Simulation summary

We ran PET-OMAD-S (machine-learned potential) on ordered Ge0.5Sn0.5S0.25Te0.75 (space group Pmmm) and found that its G_VRH is 25.59 GPa, its E_VRH is 65.80 GPa, its ν_H is 0.286, its longitudinal sound speed in the polycrystalline material is 3.707 km s⁻¹, its transverse acoustic velocity v_T in polycrystalline form is 2.030 km s⁻¹ and its Debye temperature (elastic) is 225.6 K. We ran SevenNet-l3i5 (machine-learned potential) on intermetallic CuCo5 (space group C2/m) (remark: without LO-TO splitting) and found that its ω_max(Γ) is 263 cm^-1. We ran rev-vdW-DF2 on SeOCl2 (space group P2_1/m) (remark: doubtful: two programs disagree under rev-vdW-DF2) and found that its V/N is 23.9 Å³ per atom. When intermetallic Mn3FePd4 (space group P2/m) is calculated with GGA-PBEsol, the volumetric mass density is 9.569 g/cc, the mean nearest-neighbor separation is 2.648 Å, the a-axis length is 4.507 Å, the length of lattice vector b is 2.836 Å, the c is 8.992 Å and the β (conventional cell) is 102.6 °.